| Crystal | Case | Method | Remark | Ionic polarization calculated from formal charges [μC cm⁻²] |
|---|---|---|---|---|
| Ge-substituted rutile TiO2 (1 Ge_Ti per 8-f.u. cell) | P1 phase, epitaxially strained in the (101) plane to match MoO2, axes of the ideal rutile parent cell | GGA-PBEsol | not checked against measurements; the cell is polar, so this may be a frozen ferroelectric's response; undoped rutile TiO2 comes out much too soft; includes local shifts around the defects | 2.9 |
| Ruddlesden-Popper-type Sr4Ti3O10 | (001) film clamped to the lattice of SrRuO3, space group I4/mmm, the ideal Ruddlesden-Popper cell's axes a ≤ b | r2SCAN+rVV10 | not checked against measurements; functionals disagree on whether it's polar | 0.0 |
| rutile TiO2 with 2 La for Ti and 2 interstitial H in 8 formula units | lowest arrangement found, stress-free, space group P-1, the ideal rutile cell's axes a ≤ b | LDA | not checked against measurements; the rutile cell is probably only metastable; the rutile cell is partly reconstructed; functionals disagree on whether it's polar; undoped rutile TiO2 comes out much too soft; includes local shifts around the defects | 0.0 |
| F-substituted rutile TiO2 (16-f.u. supercell, 4 F_O, 1 titanium vacancy) | stress-free P1 cell, most stable atomic arrangement found, axes from the ideal rutile unit cell (a ≤ b) | r2SCAN+rVV10 | not checked against measurements; the cell is polar, so this may be a frozen ferroelectric's response; undoped rutile TiO2 comes out much too soft; includes local shifts around the defects | 7.6 |
| anatase TiO2 with 1 B for Ti and 1 Ta for Ti in 8 formula units | lowest arrangement found, stress-free, space group P1, the ideal anatase cell's axes a ≤ b | GGA-PBEsol | not checked against measurements; the cell is polar, so this may be a frozen ferroelectric's response; includes local shifts around the defects | 21.1 |
| rutile-phase TiO2 containing 1 Bi and 1 Ta in place of Ti atoms per 8 formula units | lowest-energy configuration in the search, zero-stress geometry, symmetry Cm, a ≤ b along the parent rutile axes | r2SCAN+rVV10 | not checked against measurements; the cell is polar, so this may be a frozen ferroelectric's response; undoped rutile TiO2 comes out much too soft; includes local shifts around the defects | 18.0 |
| perovskite modification of SrTiO3 | (111) film clamped to the lattice of BaSnO3, space group Cc, pseudocubic axes a ≤ b ≤ c | LDA | not checked against measurements; the cell is polar, so this may be a frozen ferroelectric's response; omits the quantum motion that keeps real SrTiO3 non-polar | 38.7 |
| perovskite SrHfO3 with 2 substitutional Ta_Hf and 1 V_Sr in 8 formula units | lowest-energy config. found, stress = 0, SG P1, pseudocubic a ≤ b ≤ c | r2SCAN+rVV10 | not checked against measurements; the cell is polar, so this may be a frozen ferroelectric's response; includes local shifts around the defects | 2.8 |
| rutile TiO2 with 2 Sc for Ti and 1 O vacancy in 16 formula units | lowest arrangement found, stress-free, space group P1, the ideal rutile cell's axes a ≤ b | r2SCAN+rVV10 | not checked against measurements; the rutile cell can't hold a distortion that may lower it; the cell is polar, so this may be a frozen ferroelectric's response; undoped rutile TiO2 comes out much too soft; includes local shifts around the defects | 8.1 |
| (La, Sc) co-substituted perovskite SrTiO3 (1 La on Sr sites and 1 Sc on Ti sites per 8 formula units) | one quasi-random cell, stress-free, space group R3, pseudocubic axes a ≤ b ≤ c | GGA-PBEsol | not checked against measurements; the cell is polar, so this may be a frozen ferroelectric's response; omits the quantum motion that keeps real SrTiO3 non-polar; includes local shifts around the defects | 16.6 |
| 16-formula-unit anatase TiO2 cell containing 1 Y_Ti and 1 Cl_O | most favorable arrangement found, cell and ions relaxed, space group Pm, axes referred to ideal anatase, a ≤ b | LDA | not checked against measurements; the cell is polar, so this may be a frozen ferroelectric's response; its symmetry isn't settled; one mode may be slightly unstable; includes local shifts around the defects | 3.6 |
| Mg-doped SrTiO3 perovskite (1 Mg replacing Sr per 8 f.u.) | stress-free, space group Amm2, pseudocubic axes a ≤ b ≤ c | r2SCAN+rVV10 | not checked against measurements; the cell is polar, so this may be a frozen ferroelectric's response; omits the quantum motion that keeps real SrTiO3 non-polar; includes local shifts around the defects | 29.3 |
| (001)-oriented TiO2/SnO2 superlattice in the rutile structure | alternating 3 and 3 cation planes, zero stress, space group Amm2, ideal rutile axes with a ≤ b | r2SCAN+rVV10 | not checked against measurements; the cell is polar, so this may be a frozen ferroelectric's response; undoped rutile TiO2 comes out much too soft | 8.4 |
| anatase TiO2 with 1 La for Ti and 1 Ta for Ti in 8 formula units | lowest arrangement found, stress-free, space group P1, the ideal anatase cell's axes a ≤ b | GGA-PBEsol | not checked against measurements; the cell is polar, so this may be a frozen ferroelectric's response; includes local shifts around the defects | 6.0 |
| anatase cell of 8 TiO2 units with 1 In and 1 V occupying Ti positions | lowest arrangement found, stress-free, space group Cmm2, the ideal anatase cell's axes a ≤ b | GGA-PBEsol | not checked against measurements; the cell is polar, so this may be a frozen ferroelectric's response; includes local shifts around the defects | 8.6 |
| Y-substituted rutile TiO2 (12-f.u. supercell, 2 Y_Ti, 1 oxygen vacancy) | stress-free P1 cell, most stable atomic arrangement found, axes from the ideal rutile unit cell (a ≤ b) | LDA | not checked against measurements; the rutile cell can't hold a distortion that may lower it; functionals disagree on whether it's polar; the soft mode is very sensitive to the pseudopotentials; the cell is polar, so this may be a frozen ferroelectric's response; undoped rutile TiO2 comes out much too soft; includes local shifts around the defects | 9.7 |
| rutile TiO2 with 1 Mg for Ti and 1 W for Ti in 8 formula units | lowest arrangement found, stress-free, space group P1, the ideal rutile cell's axes a ≤ b | LDA | not checked against measurements; the cell is polar, so this may be a frozen ferroelectric's response; undoped rutile TiO2 comes out much too soft; includes local shifts around the defects | 10.0 |
| rutile-structured TiO2 | (100) film strained 25% of the way to the lattice of IrO2, space group P42/mnm, the ideal rutile cell's axes | r2SCAN+rVV10 | not checked against measurements; functionals disagree on whether it's polar; its symmetry isn't settled; undoped rutile TiO2 comes out much too soft | 0.0 |
| Zr-doped SrTiO3 perovskite (1 Zr replacing Ti per 4 f.u.) | (001) layer strained to match SrVO3 in plane, space group P4, pseudocubic setting with a ≤ b | GGA-PBEsol | not checked against measurements; for one orientation of the dopants; the cell is polar, so this may be a frozen ferroelectric's response; omits the quantum motion that keeps real SrTiO3 non-polar; includes local shifts around the defects | 15.7 |
| Zr-substituted rutile TiO2 (1 Zr_Ti per 8-f.u. cell) | pseudomorphic (110) layer on IrO2, SG P1, ideal rutile axes a ≤ b | r2SCAN+rVV10 | not checked against measurements; for one orientation of the dopants; the cell is polar, so this may be a frozen ferroelectric's response; undoped rutile TiO2 comes out much too soft; includes local shifts around the defects | 23.0 |
| Hf-substituted rutile TiO2 (1 Hf_Ti per 8-f.u. cell) | coherent (001) film in the C2 phase at +2% biaxial strain, ideal rutile axes chosen so that a ≤ b | LDA | not checked against measurements; functionals disagree on how polar it is; the cell is polar, so this may be a frozen ferroelectric's response; undoped rutile TiO2 comes out much too soft; includes local shifts around the defects | 3.4 |
| perovskite modification of PbTiO3 | Amm2 phase, (001) film biaxially strained by +1%, pseudocubic setting with a ≤ b | LDA | not checked against measurements; the cell is polar, so this may be a frozen ferroelectric's response | 45.2 |
| (Nb, N) co-substituted perovskite SrHfO3 (1 Nb on Hf sites and 1 N on O sites per 8 formula units) | lowest-energy config. found, stress = 0, SG P1, pseudocubic a ≤ b ≤ c | r2SCAN+rVV10 | not checked against measurements; the cell is polar, so this may be a frozen ferroelectric's response; includes local shifts around the defects | 4.6 |
| perovskite modification of SrTiO3 | pseudomorphic (111) layer, equibiaxial strain -0.5%, crystal symmetry P-1, pseudocubic axis convention a ≤ b ≤ c | LDA | not checked against measurements; functionals disagree on whether it's polar; omits the quantum motion that keeps real SrTiO3 non-polar | 0.0 |